* NbSe3 in P21/m: r2SCAN+rVV10 net spin moment 0.00 μB per atom
* ZrCl2F in Cmcm: r2SCAN+D4 photon-energy span of the optically clear window above the lowest-lying plasmon mode 2.69 eV, photon-energy span of the hyperbolic band 2.20 eV, CIELAB chroma 46, L* 63, a* -10, b* color value (+ yellow, − blue) 45
* cubic perovskite BaNbO3 in Pm-3m: r2SCAN+rVV10 minimum principal-axis plasma energy ħω_p,min 4.71 eV, solar absorptance of a flat surface 38 %, plasmonic quality factor −ε1/ε2 at 633 nm 3.42, reflectance R at λ = 633 nm 75 %, light transmittance τv of a layer of thickness 10 nm under daylight illumination 97 %
* CsSnCl3 (cesium trichlorostannate) in R3m: r2SCAN+rVV10 crystallographic density Dx 3.50 g cm⁻³, ΔE vs. competing phases 27 meV atom⁻¹, cohesion energy 3.33 eV per atom; vs experimental value: CsSnCl3 (monoclinic, P21/c): density = 3.45 g/cm³ (single crystal, directly measured density)